Cl on O's site in amorphous InGaZnO4 of low density (5.53 g/cm³), Fermi level at the conduction band minimum, against ½Cl2 and ½O2 by HSE (remark: a learned potential made the glass; not checked against measurements) -> standard deviation of the site-dependent formation energy for the charge state q = +1 0.55 eV
wurtzite ZnO with scandium substituted on 4.17% of cation sites and a compensating cation-vacancy concentration of 2.08% of cation sites, zero external stress, random alloy modelled by one Zn45Sc2O48 SQS, no domain walls by HSE (remark: the same calculation in r2SCAN+rVV10 missed its lab check) -> piezoelectric charge constant d31 -6.5 pm/V, piezoelectric charge constant d15 -9.9 pm/V